DFT results

Task: estimate the r²SCAN+rVV10 result for the Mo(110)/w-Al₀.₆₇Sc₀.₃₃N(0001)/Mo(110) capacitor in short circuit (8 cation planes thick, ordered alloy with zigzag chains of the rarer cation, bcc Mo strained to fit the film, abrupt single-domain model, with W in place of the metal of the electrode's first plane at its top interface, polarized toward the top interface) (remark: not checked against measurements).
Answer: out-of-plane polarization in the film's middle as a share of the bulk's 103 %

Q: What does r²SCAN-D4//ωB97X-D3(BJ) give for the gas-phase protolysis PtH2(MeCp)(CH3) + H2 → PtH3(MeCp) + CH4 (remark: the same calculation in ωB97M-V missed its lab check on activation energies; part of the path wasn't followed, so the barrier may be higher)?
A: The activation enthalpy at 298 K (from separated reactants, singlet path) is 162.1 kJ/mol.

Task: estimate the rev-vdW-DF2 result for the band of the skeletal bend at Ti bonded to three Ir and three N (one mode per cell) at the reacting site after the step Ti(NMe2)4 → Ti(NMe2)3* + NMe2* on bare (111)-oriented Ir (1.0 nm² cell) (remark: such values missed their lab check in r2SCAN+rVV10; the product may have lower forms).
Answer: harmonic wavenumber 321 cm-1

Task: estimate the rev-vdW-DF2 result for parallel bilayer WS₂ on the sliding pathway with initial state AbA BcB and final state AbA CaC (under a vertical pressure of 1 GPa, sites lettered from the bottom, anions in capitals) (remark: not checked against measurements).
Answer: peak interlayer shear stress 676 MPa